Simulation summary

With DFT-LDA, we obtain for BaTa2Se6 (P-31m) an elastic constant C44 of 7.65 GPa.
Calculations on Pb6ZnSTe6 (R3m) with GGA-PBEsol yield a volume of 30.6 Å³ per atom.
Calculations on Li2ZnSiS4 (Pmn2_1) with PET-OMat-S+D3(BJ) (machine-learned potential) yield a volume of 18.7 Å³ per atom.
With GGA-PBEsol, we obtain for GaNbF6 (Fm-3m) (remark: doubtful) a mean electron mass of 5.79 electron masses.
Calculations on NaKSeO4 (I-4) with HSE yield a calculated smallest direct gap of 5.877 eV.
With DFT-LDA, we obtain for Sn4S5 (I4/m) (-1.2% biaxial strain in the (110) plane) a volume of 23.5 Å³ per atom.
With HSE, we obtain for NbRhSi (F-43m) (cell parameters taken from NbRhGe) a calculated band gap of 1.20 eV.
Calculations on Na2CdZrO4 (I-4) with GGA-PBEsol yield a shear modulus (Hill average) of 18.37 GPa, a Young's modulus (Hill average) of 50.01 GPa, an elastic constant C11 of 76.18 GPa, an elastic constant C12 of 49.95 GPa and an elastic constant C13 of 55.26 GPa.
With r²SCAN, we obtain for CuInAl3GaSe8 (R3m) an energy of formation of -0.78 eV per atom.
With vdW-DF-C09, we obtain for Y2CuAu (Fm-3m) a volume of 21.2 Å³ per atom.
Calculations on NaFe2BiO6 (R3) with HSE12s yield a net moment of 0.80 μB per atom.
Calculations on BaCa2SrNb2O9 (P-3m1) with GGA-PBEsol yield a volume of 15.5 Å³ per atom.